DFT results

formula; space group; system; method; remark; result
a-InGaZnO (In:Ga:Zn = 3:1:2); -; "O atom (of a hydroxyl; neighbours Zn at 2.02 Å (which has 4 O), In at 2.13 Å (5 O), In at 2.38 Å (5 O); H at 0.970 Å; 0.97 Å from the defect) at interstitial H (charge +1; as a hydroxyl; nearest metals Zn at 2.5 Å, In at 2.5 Å, Zn at 2.7 Å, In at 2.8 Å and Ga at 3.5 Å), broadening width 1 eV, energies corrected to reproduce the experimental peak in ZnO"; LAK with a full core hole on r2SCAN geometries; "not checked against measurements; a learned potential made the glass; includes a lasting rearrangement of the glass"; "oxygen K-edge photoabsorption cross section at peak 1 of 3 1.77 Mb; O K-edge XANES peak height (absolute cross section, 2nd of 3 peaks) 0.56 Mb; peak absorption cross section σ_peak at the oxygen K edge (3rd peak out of 3) 0.62 Mb"
β-trisilicon tetranitride; P6₃/m, No. 176; N vacancy next to a substitutional Mg impurity at the Si site, charge +1, on the N site with 3 Si at 1.73 Å, atom: Si with 3 N at 1.66 Å, 2.5 Å from the defect; HSE06 ΔSCF on r2SCAN geometries; "such values missed their lab check; the frozen core may make Si's shifts 10 to 20% too large"; Si 2p core-level shift relative to the perfect crystal 1.52 eV
Ti(HN(CH3)2)(N(CH3)2)2(NH2)Cp adsorbed on N/Ti-terminated TiN(100); -; -; rev-vdW-DF2; -; "d_min(N–Ti), adsorbate N to surface Ti 2.15 Å; longest titanium-nitrogen bond length in the adsorbate 2.52 Å; longest carbon-nitrogen bond length in the adsorbate 1.48 Å; longest titanium-carbon bond length in the adsorbate 2.51 Å; d_max(C-C) within the adsorbate 1.42 Å"
interstitial H at the Σ11 (113)[1-10] symmetric tilt grain boundary in L12 Al3Sc; -; one solute atom per 1.11 nm²; r2SCAN; not checked against measurements; lowest segregation energy relative to an interstitial site in bulk Al₃Sc (negative = favored) -0.81 eV
*Al(N(CH₃)₂)2 + *CuI → *Al(N(CH₃)₂)2I + *Cu over θ-CuAl₂(001) (Al-terminated); -; -; optB88-vdW//rev-vdW-DF2; "this method puts whole depositions too far uphill; the surface itself rearranges"; surface reaction energy ΔE, each adsorbate in its own cell -0.12 eV
amorphous InGaZnO4; -; "O atom (bonded to 2 Ga and 1 Zn; 3.48 Å from the defect) at an O vacancy (charge +2; the missing O was bonded to 2 In, 1 Ga and 1 Zn; nearest metals Zn at 2.5 Å, In at 2.5 Å, Ga at 2.7 Å, In at 2.8 Å and Zn at 3.1 Å)"; LAK on r2SCAN geometries; "such values missed their lab check; a learned potential made the glass"; ¹⁷O NMR quadrupolar coupling parameter C_Q 5.19 MHz
Pt in place of one Ru atom 4.3 Å below the Al-terminated RuAl(100) surface; -; -; BEEF-vdW on rescaled rev-vdW-DF2 geometries; the same calculation in rev-vdW-DF2 missed its lab check on pure metals; ΔE_sub (Pt from Pt(s), Ru to Ru(s)) -1.25 eV
the reaction Rh(cyclo[CCH2CH2CHCHCH2CH2CH])(EtCp)* → Rh(EtCp)* + cyclo[CCH2CH2CHCHCH2CH2CH]* on Rh(211); -; -; harmonic transition-state theory on r2SCAN+rVV10//rev-vdW-DF2; "the same calculation in rev-vdW-DF2 missed its lab check on barriers; the saddle is mainly another motion than the bond's breaking; the slab's lower magnetic state isn't used"; "log10 of the forward rate constant in s⁻¹ at 200 °C 10.2; log10 of the forward rate constant in s⁻¹ at 300 °C 10.6; log10 of the forward rate constant in s⁻¹ at 400 °C 10.9; log10 of the reverse rate coefficient in s⁻¹ per surface site at 300 °C, for unit coverages of the reacting species -3.5"
diamond-cubic germanium; -; substitutional In, q = -1; PBEsol; the host's gap nearly or wholly closes in this functional; onsite force constant Φii of the indium atom along any direction 9.8 eV/Å²
an isolated pair of neutral Fe and Sr atoms; -; lowest electronic state found, head-on collision, by centre-of-mass energy; scalar-relativistic LDA; not checked against measurements; "closest-approach distance at 1000 eV 0.581 Å; closest-approach distance at 3000 eV 0.4028 Å"
the second transition state in the aqueous cleavage of the Si-C bond of Si(OH)F2-CH2SiH3 (a cluster model of SiC or SiCO) by OH⁻; -; "3 further explicit waters, etchant at 1 mol/L, associative path; at this point: Si-C breaks and H transfer"; ωB97M-V/SMD//B3LYP-D4; -; "Si–C(leaving group) Wiberg bond index 0.17; IAO atomic charge at the Si centre 1.99 e; IAO-derived partial atomic charge on the C being displaced -1.20 e"
gaseous SiF2(NHtBu)⁻; -; singlet, anion of: (tert-butylamido)difluorosilicon; ωB97X-D3(BJ); -; "shortest central atom–ligand distance d(Si–F) 1.686 Å; max. central atom-ligand distance d(Si-F) 1.699 Å; Si–N distance 1.792 Å; angle F-Si-F 94 deg; θ_F-Si-N 100 deg"
HfZrO₄ (hafnium zirconate); Cmmm, No. 65; substitutional P impurity at the Zr site, atoms exchanged with reservoirs of the pure elements; rev-vdW-DF2 with HSE06 band edges; not checked against measurements; "formation energy with the Fermi level at midgap 6.53 eV; ground-state defect charge for EF − EV = Eg/2 1 e"
a-InGaZnO (In:Ga:Zn = 1:2:1); -; "O atom (bonded to 1 Ga and 2 Zn; 3.49 Å from the defect) at an O vacancy (charge 0; the missing O was bonded to 1 In, 2 Ga and 1 Zn; nearest metals Ga at 1.6 Å, In at 1.6 Å, Zn at 1.9 Å, Ga at 3.2 Å and Ga at 3.2 Å)"; r2SCAN; "not checked against measurements; a learned potential made the glass; includes a lasting rearrangement of the glass; with the core hole its sign may differ"; "initial-state O 1s core-level shift (CLS) from the mean O binding energy in the defect-free film -0.20 eV; ΔEB(O 1s, initial state) with respect to the same site in the defect-free cell 0.16 eV"
the aqueous cleavage of the Si-N bond of SiH(NH2)2-NHSiH3 (a cluster model of hydrogen-rich nitride or polysilazane) by water (helped by H3PO4); -; 3 further explicit waters, etchant at 1 mol/L, associative path; LC-ωPBE-D3(BJ)/SMD//B3LYP-D4; this method missed its lab check; "Gibbs free energy of the reactant complex relative to the separated reactants at 25 °C -10.0 kJ/mol; ΔG‡(TS1) vs. separated reactants (Si–O formation, 25 °C) -0.5 kJ/mol; Gibbs energy change from the separated reactants to the first intermediate (adduct) at 25 °C -37.3 kJ/mol; ΔG(TS2, 2 H transfers) vs. separated reactants at 25 °C -14.0 kJ/mol; ΔG of the second intermediate vs. separated reactants (adduct, 25 °C) -76.4 kJ/mol; free-energy change at 25 °C on going from the isolated reactants to the third transition state (formation of the Si-O bond) -36.2 kJ/mol"
interstitial H in amorphous In-Zn oxide (In:Zn = 1:5); -; 150-atom sample no. 4; HSE06 (relaxed in HSE06); "a learned potential made the glass; not checked against measurements; the RPA puts such levels lower in energy"; "(+1/-1) transition level below the conduction band minimum (most stable site for each charge state, hydride only for charge -1) -0.88 eV; (+1/-1) charge transition level below the conduction band minimum, between the most stable site of each charge state -0.76 eV"